{"compound": "clean NiSi(010) (Pnma setting, b the shortest axis)", "system": "surface Si atom (bonded to 4 Ni and Si, and to O of the adsorbate; level with the adsorbate-free surface's top heavy atom) beside intact adsorbed Cr(CO)6, 0.89 nm⁻² coverage", "method": "PBEsol ΔSCF on r²SCAN+rVV10 geometries", "remark": "its lab check passed, but had no case like this; the thin slab distorts; the surface is metastable, as it has a lower form; at best metastable, as a reacted form is lower", "Si 2p3/2 binding energy (referenced to the Fermi level, calibrated to one measured line) [eV]": 99.92, "ΔEB(Si 2p3/2) relative to the substrate line [eV]": 0.16}